Task: estimate the DFT-r2SCAN result for VFeIrPt (Pmmm).
Answer: real part of the dielectric function at 633 nm 9.8 and imaginary relative permittivity (2nk) at 633 nm 46

Q: What does DFT-r2SCAN give for Hf4IrPt3 (Pmm2)?
A: The real part of the dielectric function at 633 nm is -0.16 and the imaginary relative permittivity (2nk) at 633 nm is 16.

Q: What does DFT-r2SCAN give for Mn5V4Hf (P4/mmm)?
A: The real part of the dielectric function at 633 nm is 4.8 and the imaginary relative permittivity (2nk) at 633 nm is 18.

Q: What does DFT-r2SCAN give for TaHfCAs (P6_3mc)?
A: The real part of the dielectric function at 633 nm is -0.43 and the imaginary relative permittivity (2nk) at 633 nm is 19.

Task: estimate the DFT-r2SCAN result for ZrNiRhAl (F-43m).
Answer: real part of the dielectric function at 633 nm 6.2 and imaginary relative permittivity (2nk) at 633 nm 14

Q: What does DFT-r2SCAN give for Rh3ScP2 (C2/m)?
A: The real part of the dielectric function at 633 nm is 6.6 and the imaginary relative permittivity (2nk) at 633 nm is 23.

Task: estimate the DFT-r2SCAN result for SnIn2Pd2RhLa3 (Amm2).
Answer: real part of the dielectric function at 633 nm 0.29 and imaginary relative permittivity (2nk) at 633 nm 16

Q: What does DFT-r2SCAN give for Ga4Pt5Y2 (Fmmm)?
A: The real part of the dielectric function at 633 nm is -1.6 and the imaginary relative permittivity (2nk) at 633 nm is 12.

Task: estimate the DFT-r2SCAN result for Zn2Au3Zr (P-3m1).
Answer: real part of the dielectric function at 633 nm -5.2 and imaginary relative permittivity (2nk) at 633 nm 18

Task: estimate the DFT-r2SCAN result for TaNbIrPd (Pmmm).
Answer: real part of the dielectric function at 633 nm -0.31 and imaginary relative permittivity (2nk) at 633 nm 37

Task: estimate the DFT-r2SCAN result for ordered Ta0.5Nb0.5Pd (Pmmm).
Answer: real part of the dielectric function at 633 nm -16 and imaginary relative permittivity (2nk) at 633 nm 24

Q: What does DFT-r2SCAN give for Sn2Mg (R-3m)?
A: The real part of the dielectric function at 633 nm is 2.8 and the imaginary relative permittivity (2nk) at 633 nm is 48.

Task: estimate the DFT-r2SCAN result for Cu2RhMg6 (P-3m1).
Answer: real part of the dielectric function at 633 nm -17 and imaginary relative permittivity (2nk) at 633 nm 21

Q: What does DFT-r2SCAN give for SrGe3 (I4/mmm)?
A: The real part of the dielectric function at 633 nm is -5.6 and the imaginary relative permittivity (2nk) at 633 nm is 15.

Q: What does DFT-r2SCAN give for CaMgAuAl (Cmc21)?
A: The real part of the dielectric function at 633 nm is -0.74 and the imaginary relative permittivity (2nk) at 633 nm is 16.

Q: What does DFT-r2SCAN give for Nb2FePt (P4/mmm)?
A: The real part of the dielectric function at 633 nm is -2.9 and the imaginary relative permittivity (2nk) at 633 nm is 25.

Task: estimate the DFT-r2SCAN result for Ir3Rh2S8 (C2/m).
Answer: real part of the dielectric function at 633 nm 8.7 and imaginary relative permittivity (2nk) at 633 nm 13

Task: estimate the r²SCAN+rVV10 result for BiY2Sb (R-3m).
Answer: real part of the dielectric function at 633 nm 8.9 and imaginary relative permittivity (2nk) at 633 nm 12

Q: What does r²SCAN+rVV10 give for InSb3 (Amm2)?
A: The real part of the dielectric function at 633 nm is -11 and the imaginary relative permittivity (2nk) at 633 nm is 30.

Q: What does DFT-r2SCAN give for PdCa4Ge (C2/c)?
A: The real part of the dielectric function at 633 nm is -3.2 and the imaginary relative permittivity (2nk) at 633 nm is 14.

Q: What does DFT-r2SCAN give for Ta2Ti3C4 (C2/m)?
A: The real part of the dielectric function at 633 nm is 6.4 and the imaginary relative permittivity (2nk) at 633 nm is 21.

Task: estimate the DFT-r2SCAN result for ZnPt2Co (Pmmm).
Answer: real part of the dielectric function at 633 nm -0.72 and imaginary relative permittivity (2nk) at 633 nm 21

Task: estimate the DFT-r2SCAN result for Ga2RuLa (P2_1/m).
Answer: real part of the dielectric function at 633 nm 5.7 and imaginary relative permittivity (2nk) at 633 nm 26

Task: estimate the DFT-r2SCAN result for Au5Mg4Sr (P4/mmm).
Answer: real part of the dielectric function at 633 nm -12 and imaginary relative permittivity (2nk) at 633 nm 17